Calculated properties

Crystal; System; Method; Result
reactant complex of the gas-phase insertion MoHCp(CO)3 + SiH2 → Mo(SiH3)Cp(CO)3; singlet; ωB97X-D3(BJ); "Mo–H distance (bond broken in the reaction) 1.77 angstrom; Mo-H MBO (bond broken on reaction) 0.54; r_Mo–Si (bond formed during the reaction) 3.08 angstrom; Mayer bond order (MBO) of the Mo–Si bond created during the reaction 0.39; r_Si–H (bond formed during the reaction) 1.78 angstrom; Mayer bond order (MBO) of the Si–H bond created during the reaction 0.31"
diamond (carbon); Mg–H defect pair (Mg_C–Hᵢ), net spin 1 μB at charge 0 and 0 μB at charge -1; DD-r2SCAN; "generalised configuration coordinate offset ΔQ between the 0 and -1 charge states 0.55 amu^½ Å; maximum ionic displacement between the 0 and -1 charge states 0.22 angstrom"